Simulation summary

LAK + Boltzmann transport run on CsCl-type RuSi with its (110) face coated by a thin layer of melt-quenched TiN, 44×10¹⁴ atoms/cm² in the layer, 2-sample average, 96 Å² lateral cell (remark: the same calculation in r2SCAN missed its lab check on pure metals; a learned potential made the layer; so thin a layer can crystallize, which makes the result depend on the cell; a wider cell would probably scatter more) finished: degree of diffuse electron scattering, 1 - p (0 when purely specular) = 0.502, surface-scattering contribution to the resistivity–thickness product per surface, thick-film limit, averaged over current directions = 16.24 μΩ cm nm, Δρ·d per surface, thick-film limit, I ∥ [001] = 13.00 μΩ cm nm, Δρ·d per surface, thick-film limit, I ∥ [1-10] = 19.54 μΩ cm nm
transition-state theory on rev-vdW-DF2//r2SCAN+rVV10 run on bare tungsten(110), bis(ethylbenzene)molybdenum adsorbed on a full inhibitor layer of (dimethylamino)trimethylsilane (bound by SiMe3(NMe2) → SiC5H14N* + ½ H2; 2.0 per nm²), 1.48 nm² periodic slab model (remark: not checked against measurements; a structure isn't fully relaxed; with estimated vibrations) finished: Arrhenius Ea for molecular desorption at 250 °C = 0.57 eV, log10 of the molecular desorption rate constant in s⁻¹ at 150 °C = 11.7, log10 of the molecular desorption rate constant in s⁻¹ at 250 °C = 13.0
harmonic transition-state theory on optB88-vdW//rev-vdW-DF2 run on CH3C(O)CHC(CH2)O ligand loss from adsorbed Co(CH3C(O)CHC(CH2)O)(acac) giving surface-bound Co(acac) and CH3C(O)CHC(CH2)O species on CoSi(100) (Co/Si-terminated), acac: acetylacetonate (remark: the same calculation in rev-vdW-DF2 missed its lab check on barriers; DFT didn't follow the whole path) finished: log10 of the forward rate constant in s⁻¹ at 200 °C = 3.0, log10 of the forward rate constant in s⁻¹ at 300 °C = 4.9, log10 of the forward rate constant in s⁻¹ at 400 °C = 6.2, log10 of the reverse rate constant in s⁻¹ at 300 °C, per site at unit coverages = -1.9
r2SCAN+rVV10 run on a free-standing (001) film of 8 cation layers cut from monoclinic (P21/c) Hf0.5Zr0.5O2, Hf and Zr in alternate planes, bare (remark: not checked against measurements) finished: mean d(M–O_2c) on the lower-E_vac face = 2.03 Å, mean Bader charge on O atoms coordinated by 2 cations on the lower-vacuum-level face = -1.27 e, mean d(M–O_3c) on the lower-E_vac face = 2.05 Å, mean Bader charge on O atoms coordinated by 3 cations on the lower-vacuum-level face = -1.28 e, mean d(M–O_4c) on the lower-E_vac face = 2.24 Å, mean Bader charge on O atoms coordinated by 4 cations on the lower-vacuum-level face = -1.37 e
PBEsol ΔSCF on r2SCAN+rVV10 geometries run on amorphous SiO2 with 4.1 OH groups/nm², C atom (in a molecule with no bond to the surface; bonded to 3 H and O; one of 3 alike) of intact adsorbed SiPh(OMe)3, adsorbed at a surface density of 0.69 × 10¹⁴ per cm² (remark: not checked against measurements; one small patch, and a learned potential made the glass; the surface is metastable, as it has a lower form) finished: core-level C 1s binding-energy shift (relative to C bonded to 3 H and O in gaseous SiPh(OMe)3) = 0.03 eV
r2SCAN-D4//ωB97X-D3(BJ) run on electron-induced loss of a singly charged bromine cation from gas-phase PbBr2 leaving neutral PbBr and 2 free electrons (remark: not checked against measurements) finished: thermodynamic threshold energy at 0 K = 14.80 eV
r2SCAN on HSE06 geometries run on rutile GeO2, N substitutional on O (NO), charge +2, spin 1/2, about C1 symmetry, nucleus: Ge with 5 O at 1.83 to 1.91 Å and 1 N at 2.04 Å, 2.04 Å from the atom with the most spin (remark: this charge is never the stable one; the isotropic part lacks core polarization) finished: isotropic ⁷³Ge hyperfine constant = 8.45 MHz, ⁷³Ge anisotropic hf coupling A_aniso (A∥ = A_iso + 2A_aniso) = 0.29 MHz
PBEsol ΔSCF on r2SCAN+rVV10 geometries run on bare β-Ga2O3 (010) surface, F atom (in C5HF6O2; bonded to C; F-C 1.33 Å; one of 3 alike) of reacted hexafluoroacetylacetone (enol) (split into C5HF6O2 (on Ga and O) and H (on O)), adsorbed at a surface density of 0.73 × 10¹⁴ per cm² (remark: its lab check passed, but had no case like this; the surface is metastable, as it has a lower form; other products may be lower) finished: binding energy Eb of the fluorine 1s level with respect to the vacuum level of the surface without adsorbates (calibrated to one measured line) = 694.15 eV